First-principles data

- MoO<sub>2</sub>Cl<sub>2</sub> on hydroxyl-covered monoclinic ZrO<sub>2</sub> (-111) with μ1-OH, bridging OH and H<sub>2</sub>O densities of 2.3, 2.3 and 2.3 nm⁻², respectively, coverage 0.75 per nm², intact: rev-vdW-DF2//r2SCAN+rVV10 (remark: not checked against measurements; a bond of the surface opens) E<sub>ad</sub> (negative values indicate attraction to the surface) -1.83 eV
- hydrogenated a-SiC containing 42 atom % H (Si<sub>40</sub>C<sub>44</sub>H<sub>60</sub> supercell), reaction Si-CH3 + CH3OH → Si-OCH3 + CH4 of one molecule with one Si-CH3 bond, at one 1.89 Å bond picked for a low product, with the attacked Si bonded to 4 C, and the leaving C to 3 H and 1 Si at angles of 104°, 109° and 122° to the bond: r2SCAN+rVV10 (remark: not checked against measurements; the glass is a bond-switching model) pre-reactive complex energy relative to the separated reactants (free molecule and empty glass) -0.28 eV
- hydroxylated α-Al<sub>2</sub>O<sub>3</sub>(0001) slab bearing 15.3 bridging OH per square nanometer of surface, band of the antisymmetric Al-C stretch of CH3 bonded to Al (mixed with the rock of CH3 bonded to Al; the higher in wavenumber of 2 such; 2 modes per cell) at the reacting site after the step O-SiMe3* + Al2Me6 → O-Al2Me5* + SiMe4 (earlier: SiMe3(NMe2) binds at O-H and loses NMe2 as HNMe2), 1.4 nm² cell: r2SCAN+rVV10 (remark: such values missed their lab check in r2SCAN+rVV10; the product may have lower forms) harmonic vibrational frequency of the band's lowest mode 632 cm-1, maximum harmonic wavenumber among the band's modes 650 cm-1
- α-quartz SiO<sub>2</sub>, complex formed by a Mg-on-Si substitution and a S-on-O substitution (Mg<sub>Si</sub>–S<sub>O</sub>), charge +1, spin 1/2, about C1 symmetry, nucleus: Mg with 4 O at 1.84 to 2.16 Å, part of the defect, 3.45 Å from the atom with the most spin: PBEsol on HSE06 geometries (remark: this charge is never the stable one) ²⁵Mg NQCC 19.9 MHz, net spin within the atom's Voronoi cell 0.001 electrons
- otherwise H-passivated (110) surface of Si, band of the Si-H stretch of SiH bonded to Ge and two Si (one mode per cell) at the reacting site after the step SiH2Cl2(g) → SiH2Cl* + Cl* (at two bonded surface atoms (bare Si and bare Ge)), 1.3 nm² cell: r2SCAN+rVV10 (remark: the product may have lower forms) mean length of the bonds involved in the stretch 1.494 angstrom, Cartesian harmonic force constant k coupling the two atoms along their bond 15.9 eV/Å²
- amorphous In-Zn-O with In:Zn = 1:5, Zn atom (bonded to 4 O; 3.41 Å from the defect) at an O vacancy (charge 0; the missing O was bonded to 1 In and 3 Zn; nearest metals Zn at 1.6 Å, Zn at 2.1 Å, Zn at 2.3 Å, In at 2.6 Å and Zn at 3.3 Å): DFT (r2SCAN) (remark: not checked against measurements; a learned potential made the glass; with the core hole its sign may differ) ΔE<sub>B</sub>(Zn 1s, initial state) with respect to the pristine-film Zn average 0.02 eV, initial-state Zn 1s core-level shift (CLS) from the same atom's binding energy in the pristine structure 0.09 eV
- gaseous GeH2Br2, name: dibromogermane: binary-encounter-Bethe (BEB) theory on G0W0 levels//ωB97X-D3(BJ) (remark: not checked against measurements) k<sub>iz</sub> (Maxwellian, T<sub>e</sub> = 2 eV) 3.6e-16 m³/s, k<sub>iz</sub> (Maxwellian, T<sub>e</sub> = 3 eV) 3.2e-15 m³/s, k<sub>iz</sub> (Maxwellian, T<sub>e</sub> = 5 eV) 2.1e-14 m³/s, k<sub>iz</sub> (Maxwellian, T<sub>e</sub> = 10 eV) 1e-13 m³/s
- Mg at the fcc Cu Σ19(331)[1-10] symmetric tilt grain boundary, substituting for Cu 3.3 Å from the boundary plane, one solute atom per 1.11 nm²: DFT (r2SCAN) (remark: this method missed its lab check) ΔE<sub>seg</sub> (bulk Cu substitutional reference, negative = exothermic segregation) -0.07 eV
- reaction RuCl4* + Si* → RuCl3* + SiCl* on Ru/Si-terminated CsCl-type RuSi(110) precovered with 14.4 Si per nm², 0.97 nm² cell: rev-vdW-DF2 (remark: this method missed its lab check on clean surfaces' barriers; the surface itself rearranges; the layer rearranges into a higher form than its reference, and a lower one may exist; an adsorbed state may be short-lived; only an estimate, as no saddle converged) E<sub>a</sub> of the reverse step, with the products adsorbed apart as the reference 4.60 eV
- WO<sub>3</sub> in P2<sub>1</sub>/c, No. 14, Be-on-W substitution (Be<sub>W</sub>), in the growth that favours it most, with chemical potentials relative to the elements of -4.85 eV for Be and -5.96 eV for W: r2SCAN with HSE06 band edges (remark: not checked against measurements) E<sub>f</sub>(q = +2, E<sub>F</sub> = E<sub>VBM</sub>) 3.02 eV, E<sub>f</sub>(q = +1, E<sub>F</sub> = E<sub>VBM</sub>) 3.43 eV, E<sub>f</sub>(q = -1, E<sub>F</sub> = E<sub>VBM</sub>) 7.12 eV, E<sub>f</sub>(q = -2, E<sub>F</sub> = E<sub>VBM</sub>) 9.96 eV, E<sub>f</sub>(q = -3, E<sub>F</sub> = E<sub>VBM</sub>) 11.66 eV, E<sub>f</sub>(q = -4, E<sub>F</sub> = E<sub>VBM</sub>) 12.65 eV
- *CH<sub>3</sub>CH<sub>2</sub>I → *CH<sub>3</sub>CHI + *H on Ru(0001) predosed with chlorine to 5.9 atoms nm⁻², 1.02 nm² cell: rev-vdW-DF2 (remark: not checked against measurements) ΔE<sub>rxn</sub> (species adsorbed separately) 0.30 eV
- homogeneous gas reaction of Pt(CH<sub>2</sub>CHCH<sub>2</sub>)<sub>2</sub> with N<sub>2</sub>O yielding PtO(CH<sub>2</sub>CHCH<sub>2</sub>)<sub>2</sub> and N<sub>2</sub> by transfer of an oxygen atom: CCSD(T)//ωB97X-D3(BJ) (remark: the same calculation in ωB97M-V missed its lab check on transition metals' reaction enthalpies; a species has a lower, rearranged form) H(products) − H(reactants) at 298 K -35.0 kJ mol⁻¹
- amorphous InGaZnO_x (In/Ga/Zn molar ratio 1/2/1), Zn atom (bonded to 4 O at 1.95 to 2.11 Å), defect-free, quenched sample 6: HSE06 on r2SCAN geometries (remark: such values missed their lab check; a learned potential made the glass) ⁶⁷Zn quadrupole coupling C_Q (eQV_zz/h) 26.1 MHz
- electron-induced gas-phase heterolytic cleavage of ScCl<sub>2</sub>(NiPr<sub>2</sub>) to ScCl<sub>2</sub>⁻ and NiPr<sub>2</sub>⁺ with rearrangement of the cation: B2GP-PLYP-D3(BJ)//ωB97X-D3(BJ) (remark: not checked against measurements) thermochemical threshold E<sub>th</sub>(0 K) 7.24 eV
- Ge in Fd-3m, No. 227, Si on Ge's site at the perfect screw dislocation, Burgers vector 1/2⟨110⟩, line along ⟨110⟩, core structure: glide set, reconstructed with a double period, one defect per 16.1 Å of line: HSE06 on r2SCAN geometries (remark: not checked against measurements; an electronic state is unsure) thermodynamically stable defect charge state at the core, E<sub>F</sub> at 48% of the band gap above the VBM 0.00 e, stable q (bulk site, E<sub>F</sub> 48% of the way from VBM to CBM) 0.00 e
- [Hg(CH<sub>2</sub>N<sub>5</sub>)(OH)(H<sub>2</sub>O)<sub>2</sub>] dissolved in water, seesaw, singlet, ligand bound by 1 ring N; ligand, in any protonation state: 5-aminotetrazolate: ωB97M-V/SMD//B3LYP-D4 with 12 explicit outer waters summed IAO partial charge of the outer waters -0.07 e
- 4H-SiC(0001), with one OH on each top Si atom, N atom (bonded to 2 C and Zr; accepting an H bond from O; one of 4 alike) of intact adsorbed Zr(NMe2)4, coverage 1.02 per nm²: HSE06 ΔSCF on r2SCAN+rVV10 geometries (remark: not checked against measurements; an idealized termination; at best metastable, as a reacted form is lower) N 1s BE shift vs. N bonded to 2 C and Zr in TDMAZ vapor -0.18 eV
- short-circuited CoAl(110)/wurtzite AlN(0001)/CoAl(110) capacitor, 8 cation planes thick, CsCl-type CoAl strained to fit the film, abrupt single-domain model, polarized from bottom to top, with one N vacancy in the outermost layer at the top interface, one per 42 Å², neutral cell: r2SCAN+rVV10 (remark: not checked against measurements) defect-induced Bader electron gain of the bottom electrode's own atoms -0.13, number of electrons donated by the defect to the top electrode's own atoms (Bader analysis) 0.48
- aqueous cleavage of the Si-C bond of SiF3-CH=CH2 (a cluster model of a low-k film, as made or after a plasma) by water, 3 further explicit waters, in pure water, an alternative to the lowest path found, associative path: DLPNO-CCSD(T)/CBS//B3LYP-D4 plus ωB97M-V/SMD solvation (remark: this method missed its lab check) Δ‡G at 25 °C (greatest increase from the reactants or any preceding local minimum) 137.4 kJ mol⁻¹
- TiO<sub>2</sub> in P4<sub>2</sub>/mnm, No. 136, rutile-type structure, in shear on (001) along [010], other stresses relaxed: RPBE (remark: past the first instability in r2SCAN) shear component of the Cauchy stress at an imposed shear strain of 24.5% 25.6 GPa, shear component of the Cauchy stress at an imposed shear strain of 28% 28.6 GPa, shear component of the Cauchy stress at an imposed shear strain of 31.5% 31.1 GPa, shear component of the Cauchy stress at an imposed shear strain of 35% 30.2 GPa
- HfB<sub>2</sub> in P6/mmm, No. 191, migration of the N interstitial, at the highest saddle for diffusion within the (001) plane, N next to 1 B: DFT (r2SCAN) Bader charge on N -1.88 e, Bader atomic volume of nitrogen 8.8 Å³
- fluorinated (001)-oriented m-HfO<sub>2</sub> slab with 7.6 bridge-bonded F atoms per nm², N atom (bonded to 2 C and Hf; one of 2 alike) of intact adsorbed Hf(NMe2)4, coverage 0.95 per nm²: HSE06 ΔSCF on r2SCAN+rVV10 geometries (remark: not checked against measurements; one of several forms of this termination; the surface is metastable, as it has a lower form) shift of the nitrogen 1s binding energy from that of nitrogen bonded to 2 C and one Hf in tetrakis(dimethylamino)hafnium vapour 0.33 eV
- amorphous Al<sub>2</sub>O<sub>3</sub> capped with amorphous ZrO<sub>2</sub>, O atom (bonded to 1 Al at 1.96 Å and 2 Zr at 1.99 to 2.13 Å; 2.3 Å from the defect's centre; 0.9 Å into the amorphous ZrO2 from the interface) at an O vacancy (charge 0; 1.1 Å into the amorphous Al2O3 from the interface) in a stack: r2SCAN ΔSCF on HSE06 geometries (remark: atoms' shifts narrowly missed their lab check; one small model of the interface) core-level shift (CLS) of O 1s from its mean binding energy inside the pristine (defect-free) amorphous ZrO<sub>2</sub> -0.20 eV
- clean (10-10) facet of GaN, ordered monolayer of the alcohol C4H10O (R-OH → RO* + H*, R = butyl, H* on a surface anion), 2.43 molecules per nm², 2 per cell: optB88-vdW on rev-vdW-DF2 geometries (remark: not checked against measurements) monolayer formation energy per molecule from the uncoated substrate and the vapor (negative values favorable) -2.87 eV